Gd,Ta co-doped antipolar orthorhombic Pbca Hf0.5Zr0.5O2 with 12.5% Gd and 12.5% Ta on the cation sites, stress-free, one quasi-random Hf12Zr12Gd4Ta4O64 cell
functional: HSE06 on r²SCAN+rVV10 geometries
remark: not checked against measurements; 4f levels left out
calculated band gap Eg (counting any defect levels): 5.03 eV

antipolar orthorhombic (Pbca) ZrO2 with Ca on 3.12% of the cation sites and compensating vacancies on 1.56% of the O sites, clamped to the polar phase's (111) plane at -3% biaxial strain, in its own lowest orientation, one quasi-random Zr31CaO63 cell
functional: GGA-PBEsol
remark: not checked against measurements
calculated band gap Eg (counting any defect levels): 3.70 eV